DFT results

Q: What does r²SCAN+rVV10 give for CaInSb (calcium indium antimonide) in Cmcm, No. 63?
A: The average Bader charge of Ca is 1.42 e, the average Bader charge of In is 0.02 e and the average Bader charge of Sb is -1.44 e.

Task: estimate the DFT (r2SCAN) result for the V-Cr-Ru compound V<sub>5</sub>Cr<sub>4</sub>Ru in P4/mmm, No. 123.
Answer: average Bader charge of V 0.58 e, average Bader charge of Cr -0.42 e and average Bader charge of Ru -1.24 e

Task: estimate the DFT (r2SCAN) result for LaY2Ni3In3 in Amm2.
Answer: average Bader charge of La 1.23 e, average Bader charge of Y 1.60 e, average Bader charge of Ni -1.07 e and average Bader charge of In -0.40 e

Q: What does DFT (r2SCAN) give for the Sr-Mg-Ir-Sn compound Sr<sub>2</sub>MgIr<sub>4</sub>Sn<sub>3</sub> in P-4m2, No. 115?
A: The average Bader charge of Sr is 1.42 e, the average Bader charge of Mg is 1.55 e, the average Bader charge of Ir is -1.42 e and the average Bader charge of Sn is 0.43 e.

Q: What does DFT (r2SCAN) give for the Ta-Nb-W compound Ta<sub>4</sub>Nb<sub>2</sub>W<sub>3</sub> in P-3m1, No. 164?
A: The average Bader charge of Ta is 0.41 e, the average Bader charge of Nb is 0.35 e and the average Bader charge of W is -0.78 e.

Q: What does DFT (r2SCAN) give for the Mg-Ga-Sn compound Mg<sub>2</sub>Ga<sub>9</sub>Sn in P4/mmm, No. 123?
A: The average Bader charge of Mg is 1.57 e, the average Bader charge of Ga is -0.36 e and the average Bader charge of Sn is 0.09 e.

Q: What does DFT (r2SCAN) give for RbBa<sub>2</sub>ReN<sub>4</sub> (rubidium barium rhenium nitride) in P2<sub>1</sub>, No. 4?
A: The average Bader charge of Rb is 0.78 e, the average Bader charge of Ba is 1.46 e, the average Bader charge of Re is 2.17 e and the average Bader charge of N is -1.47 e.

Q: What does DFT (r2SCAN) give for Rb<sub>2</sub>Tl<sub>2</sub>PtO<sub>6</sub> (rubidium thallium platinum oxide) in C2/m, No. 12?
A: The average Bader charge of Rb is 0.86 e, the average Bader charge of Tl is 1.45 e, the average Bader charge of Pt is 1.63 e and the average Bader charge of O is -1.04 e.

Task: estimate the DFT (r2SCAN) result for Ca2Pt in Fm-3m.
Answer: average Bader charge of Ca 1.27 e and average Bader charge of Pt -2.55 e

Q: What does r²SCAN+rVV10 give for C<sub>16</sub>H<sub>22</sub>La<sub>2</sub>O<sub>14</sub>P<sub>4</sub> in P-1, No. 2?
A: The average Bader charge of La is 2.32 e, the average Bader charge of H is 0.22 e, the average Bader charge of C is -0.19 e, the average Bader charge of P is 3.65 e and the average Bader charge of O is -1.49 e.

Q: What does r²SCAN+U+rVV10 give for MgMn<sub>2</sub>I<sub>6</sub> (magnesium manganese iodide) in C2/m, No. 12?
A: The average Bader charge of Mg is 1.68 e, the average Bader charge of Mn is 1.22 e and the average Bader charge of I is -0.68 e.

Task: estimate the DFT (r2SCAN) result for CuAgAu4Zn2 in R-3m.
Answer: average Bader charge of Cu 0.36 e, average Bader charge of Ag 0.18 e, average Bader charge of Au -0.46 e and average Bader charge of Zn 0.65 e

Task: estimate the DFT (r2SCAN) result for K4Pb9 in P21/m.
Answer: average Bader charge of K 0.77 e and average Bader charge of Pb -0.34 e

Task: estimate the DFT (r2SCAN) result for Ba2Ag3Al5 in Ibam.
Answer: average Bader charge of Ba 1.22 e, average Bader charge of Ag -1.33 e and average Bader charge of Al 0.31 e

Q: What does DFT (r2SCAN) give for Pd<sub>5</sub>As (palladium arsenide) in C2/m, No. 12?
A: The average Bader charge of Pd is -0.06 e and the average Bader charge of As is 0.28 e.

Q: What does DFT (r2SCAN) give for RhPt<sub>6</sub>Ge (rhodium platinum germanide) in Fmmm, No. 69?
A: The average Bader charge of Rh is 0.15 e, the average Bader charge of Pt is -0.15 e and the average Bader charge of Ge is 0.76 e.